Simulation summary

With optB88-vdW//rev-vdW-DF2, we obtain for *SiCl2N(C(CH3)(NCH3))(CH3) dissociation to *Me-amd + *SiCl2 on the Si termination of RhSi(011) (MnP-type cell with b < a < c) (Me-amd: N,N'-dimethylacetamidinate) (remark: not checked against measurements) a ΔE of reaction with adsorbates at infinite separation of -0.05 eV.

Calculations on the reaction [C2H3O2]* + Ru(PhEt)(Et-chd) → [C2H3O2]Ru(PhEt)* + Et-chd (Ru(PhEt)(Et-chd) = (1-ethyl-1,4-cyclohexadiene)(ethylbenzene)ruthenium) at a full inhibitor layer of acetic acid (bound by AcOH → C2H3O2* + ½ H2; 7.6 per nm²), less one molecule per cell, on bare Ru(0001) (1.57 nm² cell) with r²SCAN+rVV10 (remark: not checked against measurements) yield a reaction energy to the fully separated products, referenced to the separated reactants of 2.00 eV.

Calculations on the reaction COH* → CO* + H* on Al-terminated θ-CuAl2(001) with optB88-vdW//rev-vdW-DF2 (remark: not checked against measurements) yield a ΔE of reaction with adsorbates at infinite separation of -0.30 eV.

With rev-vdW-DF2 on r²SCAN+rVV10 geometries, we obtain for the reaction Si-CH3 + HF → Si-F + CH4 of one molecule with one Si-CH3 bond in organosilicate glass (SiCOH) with CH3/Si = 2/3 (Si27C18O45H54 model) (lowest found in a search over such bonds) (remark: the same calculation in r2SCAN+rVV10 missed its lab check on reaction energies; the glass is a bond-switching model) a final-state energy relative to the free reactant molecule and pristine glass (by-product in the gas phase, negative if exoergic) of -1.59 eV.

Calculations on the reaction AlH2(Cp)* → AlH2* + (Cp)* on Al-terminated RuAl(100) with r²SCAN+rVV10//rev-vdW-DF2 (remark: this method puts whole depositions too far uphill) yield a ΔE of reaction with adsorbates at infinite separation of 0.46 eV.

With r²SCAN+rVV10//rev-vdW-DF2, we obtain for the reaction NO* → N* + O* on Si-terminated ZrSi2(021) (axes c < a < b) (remark: not checked against measurements; the surface itself rearranges) a ΔE of reaction with adsorbates at infinite separation of -3.33 eV.

Calculations on the reaction TiCl4 → TiCl4* (between the inhibitors) at a full inhibitor layer of acetylacetone (enol) (bound by Hacac → C5H7O2* + ½ H2; 3.4 per nm²), less one molecule per cell, on bare TiN(100) surface (1.78 nm² cell) with optB88-vdW//r²SCAN+rVV10 (remark: not checked against measurements) yield a ΔE, separated reactants → adsorbed products of -1.82 eV.

Calculations on the reaction cyclo[CH2CH2CHCHCH]* → CpH* + H* on Ni-terminated δ-Ni2Si(100) (axes b < a < c) with optB88-vdW//rev-vdW-DF2 (remark: not checked against measurements) yield a ΔE of reaction with adsorbates at infinite separation of -0.23 eV.

With r²SCAN on r²SCAN+rVV10 geometries, we obtain for the reaction Zr-O + H2O → Zr-OH + H-O of one molecule with one Zr-O bond in amorphous ZrO2 (at one 1.99 Å bond picked for a low transition state, with the attacked Zr bonded to 6 O, and the leaving O to 2 Zr at an angle of 119° to the bond) (remark: the same calculation in r2SCAN+rVV10 missed its lab check on reaction energies; a learned potential made the glass; other bonds change too; the search is unsure in glasses with a metal; the attacked bond doesn't fully break) a reaction energy ΔE referenced to the isolated molecule and the bare glass, negative if favorable of -0.33 eV.

With ωB97M-V//r²SCAN+rVV10, we obtain for the reaction [C7H18NO2Si]* + Ru(tmm)(CO)3 → [C7H18NO2Si]Ru(tmm)(CO)2* + CO (Ru(tmm)(CO)3 = tricarbonyl(trimethylenemethane)ruthenium) at a full inhibitor layer of (3-aminopropyl)triethoxysilane (bound by APTES + H* → SiC7H18NO2* + C2H6O; 1.4 per nm²) on amorphous SiO2 with 4.1 OH per nm² (1.45 nm² cell) (remark: not checked against measurements; one patch of a glass that a learned potential made; other bonds change too; the slab has a lower form) a ΔE, separated reactants → adsorbed products of 0.04 eV and a reaction energy to the fully separated products, referenced to the separated reactants of 0.05 eV.

Calculations on AlBr_ads + H_ads → Al_ads + HBr_ads on the (110) surface of tungsten with RPBE//rev-vdW-DF2 (remark: this method puts whole depositions too far uphill) yield a ΔE of reaction with adsorbates at infinite separation of 2.40 eV.

Calculations on the surface reaction CH2OH* → CHOH* + H* on the Al-terminated γ-TiAl(110) surface with optB88-vdW//rev-vdW-DF2 (remark: not checked against measurements) yield a ΔE of reaction with adsorbates at infinite separation of -0.05 eV.

Calculations on the reaction NH3* + Cl* → NH2* + HCl* on Mo/Si-terminated tetragonal MoSi2(110) with optB88-vdW//rev-vdW-DF2 (remark: not checked against measurements) yield a ΔE of reaction with adsorbates at infinite separation of 1.29 eV.

Calculations on the H-transfer step from adsorbed CH3C(O)2CHC(CH)O to the Mo(110) surface, CH3C(O)2CHC(CH)O* → CH3C(O)2CHC(C)O* + H* with RPBE//rev-vdW-DF2 (remark: not checked against measurements) yield a ΔE of reaction with adsorbates at infinite separation of -0.28 eV.

Calculations on the reaction O-[C5H13O2Si]* + Hf(NMe2)4 → O-Hf(NMe2)3* + [C5H13O2Si]NMe2 (Hf(NMe2)4 = tetrakis(dimethylamido)hafnium) at a full inhibitor layer of trimethoxy(propyl)silane (bound by Si(nPr)(OMe)3 + H* → SiC5H13O2* + CH4O; 1.6 per nm²) on a-Ta2O5 with an OH site density of 4.7 sites/nm² (1.27 nm² cell) with r²SCAN+rVV10 (remark: not checked against measurements; one patch of a glass that a learned potential made; other bonds change too; the slab has a lower form) yield a ΔE, separated reactants → adsorbed products of -0.73 eV.

With r²SCAN+rVV10, we obtain for the reaction [C4H9O3P]H* + Hf(OtBu)4 → [C4H9O3P]Hf(OtBu)3* + tBuOH (Hf(OtBu)4 = tetrakis(tert-butoxo)hafnium) at a full inhibitor layer of butylphosphonic acid (bound by BuPO3H2 → PC4H10O3* + ½ H2; 5.4 per nm²), less one molecule per cell, on pristine Cu(111) (1.48 nm² cell) (remark: not checked against measurements; a chelated product may be lower; a product has no bond to the surface, and might desorb; the reference layer relaxed to a lower form; the separated products may be too high) a reaction energy to the fully separated products, referenced to the separated reactants of 1.33 eV.

With optB88-vdW//rev-vdW-DF2, we obtain for the reaction Co(tmeda)Cl* → CoCl* + tmeda* on Al/Co-terminated CoAl(110) (tmeda: tetramethylethylenediamine) (remark: this method puts whole depositions too far uphill; the program warned about an electronic state) a ΔE of reaction with adsorbates at infinite separation of 0.15 eV.

With optB88-vdW//r²SCAN+rVV10, we obtain for the reaction Mo(MeCp)(CO)2(NO) → Mo(CO)2(NO)* + MeCp* (Mo(MeCp)(CO)2(NO) = dicarbonyl(methylcyclopentadienyl)(nitrosyl)molybdenum) on a-TiO2 with an OH site density of 4.1 sites/nm² (1.46 nm² cell) (remark: not checked against measurements; one patch of a glass that a learned potential made) an E(adsorbed products) − E(separated reactants), with the surface annealed of -0.38 eV.

With RPBE//rev-vdW-DF2, we obtain for the reaction HCHO* → HCO* + H* on Co/Si-terminated CoSi2(110) (remark: not checked against measurements) a ΔE of reaction with adsorbates at infinite separation of 0.67 eV.

Calculations on the H-transfer step from adsorbed CH2CHCHCH2O to the Ir(211) surface, CH2CHCHCH2O* → CH2CHCHCHO* + H* with rev-vdW-DF2 (remark: not checked against measurements) yield a ΔE of reaction with adsorbates at infinite separation of -0.67 eV.

With rev-vdW-DF2, we obtain for the reaction Ni(Me-amd)* → Ni(CH3NC(CH3)NCH2)* + H* on Ni/Si-terminated NiSi(111) (Me-amd: N,N'-dimethylacetamidinate) (remark: this method puts whole depositions too far uphill) a ΔE of reaction with adsorbates at infinite separation of -0.38 eV.

With rev-vdW-DF2, we obtain for Hf(NH2)Cl4(ads) → Hf(NH)Cl4(ads) + H(ads) on HfN(100) with mixed Hf/N termination (remark: this method puts whole depositions too far uphill; the program warned about an electronic state) a ΔE of reaction with adsorbates at infinite separation of -0.17 eV.

With r²SCAN+rVV10, we obtain for the reaction GeH2(g) → GeH2* (addition to dangling bonds; the Ge atom bridges the two sites) at the two atoms of one dimer (bare Ge and bare Ge) on H/Si(001)-(2×1), H-covered everywhere but the reaction site (2.36 nm² cell) (remark: not checked against measurements) a reaction energy from separated reactants to product of -2.84 eV.

With rev-vdW-DF2, we obtain for dissociation of adsorbed MoF5 into MoF4* and F* on Si-terminated Mo3Si(110) (remark: this method puts whole depositions too far uphill; a bond is so stretched that an adsorbate may be little more than its pieces) a ΔE of reaction with adsorbates at infinite separation of -0.73 eV.

With RPBE//rev-vdW-DF2, we obtain for the reaction H2* → 2 H* on Al/Ni-terminated NiAl(110) precovered with 7.5 Al(CH3) per nm² (0.94 nm² cell) (remark: not checked against measurements) a ΔE of reaction with adsorbates at infinite separation of 0.06 eV.

With r²SCAN+rVV10, we obtain for the reaction Hf(NMe2)4 → C8H23HfN4* + H* (by C-H scission; Hf(NMe2)4 = tetrakis(dimethylamido)hafnium) on amorphous-like RuO2 layer on Ru(0001) with 3.8 surface OH per nm² (modelling Ru's native oxide) (1.57 nm² cell) (remark: not checked against measurements; one patch of a glass that a learned potential made; other bonds change too) an E(adsorbed products) − E(separated reactants), with the surface annealed of -3.46 eV.

With rev-vdW-DF2, we obtain for H transfer from adsorbed CH3OH to adsorbed acac, giving Hacac* + CH3O*, on Rh(211) (Hacac: acetylacetone (enol), acac: acetylacetonate) (remark: not checked against measurements) a ΔE of reaction with adsorbates at infinite separation of -0.26 eV.

With r²SCAN on r²SCAN+rVV10 geometries, we obtain for the reaction B-O + HF → B-F + H-O of one molecule with one B-O bond in borosilicate glass (BSG) with 4 B atoms per 15 Si atoms (Si30B8O72 cell) (at one 1.36 Å bond picked as typical, with the attacked B bonded to 3 O, and the leaving O to 1 B and 1 Si at an angle of 143° to the bond) (remark: the same calculation in r2SCAN+rVV10 missed its lab check on reaction energies; the glass is a bond-switching model) a reaction energy ΔE referenced to the isolated molecule and the bare glass, negative if favorable of -0.19 eV.

With rev-vdW-DF2, we obtain for Cl loss from TiCl4* to give TiCl3* and Cl* on the Si-terminated (210) facet of TiSi (axis convention b < c < a) (remark: this method puts whole depositions too far uphill) a ΔE of reaction with adsorbates at infinite separation of -0.14 eV.

With rev-vdW-DF2//r²SCAN+rVV10, we obtain for the reaction [C4H7O2]* + MoCl5 → Cl* + [C4H7O2]MoCl4 at a full inhibitor layer of butanoic acid (bound by nPrCOOH + NH2* → C4H7O2* + NH3; 4.3 per nm²), less one molecule per cell, on a-Si3N4 slab terminated by NH2 (4.3 nm⁻²) and NH (4.3 nm⁻²) (1.16 nm² cell) (remark: not checked against measurements; its edge-sharing tetrahedra may be unusually reactive; one patch of a glass that a learned potential made; the slab has a lower form) a ΔE, separated reactants → adsorbed products of -0.71 eV.

With rev-vdW-DF2//r²SCAN+rVV10, we obtain for the etch step *OH + *OH → *O + H2O(g) (H2O forming from OH and a neighbouring OH; once the site has reacted with 2 HF) on adsorbate-free, TiO2-terminated (001) slab of tetragonal SrTiO3 (1.21 nm² cell) (remark: not checked against measurements; the initial surface may have a lower form) a reaction energy including product desorption of 1.09 eV and an energy of reaction to the adsorbed products, desorption energy not included of 0.68 eV.

With RPBE//rev-vdW-DF2, we obtain for SiH3SiHSiH3* → SiH3SiH* + SiH3* on Si-terminated IrSi(011) (b < a < c) (remark: not checked against measurements; an adsorbate has partly split) a ΔE of reaction with adsorbates at infinite separation of -0.64 eV.